First-principles data

With HSE12s, we obtain for PdNiSn2 (P-3m1) an electronic DOS in a window of about ±0.2 eV centered on the Fermi energy of 0.414 states/eV per atom and a mean magnitude of the group velocity on the Fermi surface of 9.300 10⁵ m/s. With HSE06, we obtain for the (100) surface plane of strontium magnesium palladium germanide SrMgPdGe2 (I-4m2) (4.3 Å thick film) (remark: doubtful) an electronic DOS in a window of about ±0.2 eV centered on the Fermi energy of 0.401 states/eV per atom. With HSE06, we obtain for the (100) surface plane of tantalum gallium carbide Ta4Ga2C (Pbam) (7.2 Å thick film) an electronic DOS in a window of about ±0.2 eV centered on the Fermi energy of 0.436 states/eV per atom. Calculations on the (001) surface plane of lithium oxide LiO2 (Pa-3) (7.2 Å thick film) with r2SCAN+D4 yield an electronic DOS in a window of about ±0.2 eV centered on the Fermi energy of 0.926 states/eV per atom. With HSE06, we obtain for the (11-20) surface plane of barium palladium germanide BaPd2Ge (R-3m) (8.7 Å thick film) an electronic DOS in a window of about ±0.2 eV centered on the Fermi energy of 0.585 states/eV per atom. Calculations on the ordered Zr0.75Ti0.25Rh (110) surface (P4/mmm) (11.0 Å thick film) with optB88-vdW yield an electronic DOS in a window of about ±0.2 eV centered on the Fermi energy of 0.936 states/eV per atom. Calculations on V2MoB4 (Immm) with r2SCAN+SOC yield an electronic DOS in a window of about ±0.2 eV centered on the Fermi energy of 0.377 states/eV per atom. With LDA, we obtain for the (10-10) surface plane of NbCo intermetallic (P63/mmc) (12.9 Å thick film) an electronic DOS in a window of about ±0.2 eV centered on the Fermi energy of 1.354 states/eV per atom. Calculations on a film with its surfaces parallel to the (10-10) planes of molybdenum gallium carbide Mo2GaC (about 8 Å thick, with tin in place of the outermost gallium) with r2SCAN yield an electronic DOS in a window of about ±0.2 eV centered on the Fermi energy of 0.616 states/eV per atom. With PBEsol, we obtain for the (110) surface plane of Ni5CuAl4 intermetallic (P4/mmm) (6.1 Å thick film) an electronic DOS in a window of about ±0.2 eV centered on the Fermi energy of 0.593 states/eV per atom. With optB88-vdW, we obtain for the (10-10) surface plane of BaMgAu2Zn2 intermetallic (P-3m1) (15.6 Å thick film) an electronic DOS in a window of about ±0.2 eV centered on the Fermi energy of 0.464 states/eV per atom. Calculations on the ordered Hf0.5Ti0.5Ni (010) surface (P21/m) (4.0 Å thick film) with HISS yield an electronic DOS in a window of about ±0.2 eV centered on the Fermi energy of 0.690 states/eV per atom. With PBEsol, we obtain for the (100) surface of LaMn2GeSi (I4mm) (8.0 Å film) an electronic DOS in a window of about ±0.2 eV centered on the Fermi energy of 0.818 states/eV per atom, a spin polarization near the Fermi level of -14.33 % and a maximum local spin moment of 2.593 μB. With optPBE-vdW, we obtain for the titanium cobalt germanide TiCoGe2 (P4/nmm) an electronic DOS in a window of about ±0.2 eV centered on the Fermi energy of 0.621 states/eV per atom. Calculations on the (110) surface plane of Au2Al intermetallic (Fm-3m) (17.0 Å thick film) with r2SCAN+SOC yield an electronic DOS in a window of about ±0.2 eV centered on the Fermi energy of 0.359 states/eV per atom. With r2SCAN, we obtain for MnP-type PdSn an electronic DOS in a window of about ±0.2 eV centered on the Fermi energy of 0.230 states/eV per atom. With HSE06, we obtain for the (110) surface plane of Sr4Mg3Zn2 intermetallic (C2/m) (17.0 Å thick film) an electronic DOS in a window of about ±0.2 eV centered on the Fermi energy of 0.718 states/eV per atom. With HSE06, we obtain for Nb5Mn4Ru intermetallic (P4/mmm) an electronic DOS in a window of about ±0.2 eV centered on the Fermi energy of 0.334 states/eV per atom. Calculations on the (001) surface of V2Al3 (P4132) (11.6 Å film) with r2SCAN+D3(BJ)-ATM yield an electronic DOS in a window of about ±0.2 eV centered on the Fermi energy of 0.691 states/eV per atom. Calculations on the (11-20) surface plane of strontium copper germanide SrCuGe (P63/mmc) (8.3 Å thick film) with HSE06 yield an electronic DOS in a window of about ±0.2 eV centered on the Fermi energy of 0.524 states/eV per atom. With HISS, we obtain for the (11-20) surface of Cu6InSn (P-6m2) (13.6 Å film) an electronic DOS in a window of about ±0.2 eV centered on the Fermi energy of 0.262 states/eV per atom. With OFR2, we obtain for VCu2 (P6/mmm) an electronic DOS in a window of about ±0.2 eV centered on the Fermi energy of 0.388 states/eV per atom and a mean magnitude of the group velocity on the Fermi surface of 3.775 10⁵ m/s. With r2SCAN, we obtain for the (10-10) surface plane of Sc3IrGa2Al3 intermetallic (P-62m) (5.7 Å thick film) an electronic DOS in a window of about ±0.2 eV centered on the Fermi energy of 1.054 states/eV per atom. With HSE06, we obtain for the (11-20) surface plane of titanium chromium aluminum carbide TiCrAlC (P-6m2) (5.8 Å thick film) an electronic DOS in a window of about ±0.2 eV centered on the Fermi energy of 0.303 states/eV per atom. Calculations on the (010) surface plane of tantalum vanadium carbide TaV5C6 (C2/m) (8.9 Å thick film) with r2SCAN yield an electronic DOS in a window of about ±0.2 eV centered on the Fermi energy of 0.475 states/eV per atom. With LDA (VWN), we obtain for the CSbTi2 (11-20) surface (R-3m) (6.4 Å thick film) an electronic DOS in a window of about ±0.2 eV centered on the Fermi energy of 0.693 states/eV per atom. With r2SCAN+rVV10+SOC, we obtain for the (010) surface plane of IrGaAl4 intermetallic (I41/amd) (10.5 Å thick film) an electronic DOS in a window of about ±0.2 eV centered on the Fermi energy of 0.367 states/eV per atom. With HISS, we obtain for an isolated sheet of hafnium telluride Hf3Te2 (I4/mmm) (2 ML) an electronic DOS in a window of about ±0.2 eV centered on the Fermi energy of 0.275 states/eV per atom. With r2SCAN, we obtain for the (10-10) surface of Y6GaSb2 (P-62m) (7.1 Å film) an electronic DOS in a window of about ±0.2 eV centered on the Fermi energy of 1.069 states/eV per atom. Calculations on the (11-20) surface plane of barium gold tin arsenide Ba2Au2SnAs (P-6m2) (9.2 Å thick film) with r2SCAN yield an electronic DOS in a window of about ±0.2 eV centered on the Fermi energy of 0.603 states/eV per atom. With PBEsol, we obtain for the (110) surface plane of MgSc4Al5 intermetallic (P4/mmm) (8.9 Å thick film) an electronic DOS in a window of about ±0.2 eV centered on the Fermi energy of 0.726 states/eV per atom. Calculations on the (001) surface plane of Ti3Nb2 intermetallic (I4/mmm) (21.8 Å thick film) with r2SCAN+D3(BJ) yield an electronic DOS in a window of about ±0.2 eV centered on the Fermi energy of 1.613 states/eV per atom.